Simulation summary

DFT (PBEsol) run on HgZnSTe (space group P3m1), at 3 GPa (remark: without LO-TO splitting) finished: top zone-centre optical mode = 279 cm⁻¹
PET-OMAD-S+D3(BJ) (machine-learned potential) run on Al3AsP2 (space group P3m1, #156), -1% [0001] uniaxial strain finished: average volume per atom = 21 Å3/atom
DFT (PBEsol) run on As2Ga3N (space group Cc, #9) finished: mean distance between the arsenic site and the 4 closest atoms = 2.437 angstrom
PET-OMAD-S (machine-learned potential) run on ordered Si2.5Ge1.5C (space group I-4m2, #119), (001) biaxial strain, ε∥ = +3%, ε⊥ = 0 finished: strain energy Es = 21.65 meV atom⁻¹, average of the two in-plane principal stresses (tension taken as positive) = 6.683 GPa
DFT (PBEsol) run on ordered In0.5Sc0.5N (space group P3m1, #156), -2% [1-100] uniaxial strain (remark: without LO-TO splitting) finished: top zone-centre optical mode = 566 cm⁻¹
HSE06@PBE run on ordered WTe0.5Se1.5, ultrathin sheet (remark: doubtful) finished: valence band maximum below the vacuum level = 5.3 eV
DFT (PBE) run on Hf2ZrTiO8 (hafnium zirconium titanium oxide) (space group P2, #3), +0.8% [001] uniaxial strain finished: lattice constant a = 5.593 angstrom, length of lattice vector b = 5.588 angstrom, lattice parameter c = 5.969 angstrom, D_calc = 6.317 g/cc, avg. NN distance rNN = 2.018 angstrom, d_min(O–first shell) = 1.971 angstrom
DFT (PBEsol) run on RbFe2Se3 (rubidium iron selenide) (space group Cmcm, #63), lattice parameters set to CsFe2Se3 values finished: calculated energy gap = 0.0 eV